Computed values

According to DFT (r2SCAN), Zn3Au2Y [P6/mmm, No. 191] has an imaginary part of the interband dielectric function at 0.5 eV of 135, an imaginary part of the interband dielectric function at 0.75 eV of 79, an imaginary part of the interband dielectric function at 1 eV of 38, an imaginary part of the interband dielectric function at 1.25 eV of 20, an imaginary part of the interband dielectric function at 1.5 eV of 15 and an imaginary part of the interband dielectric function at 2 eV of 7.8.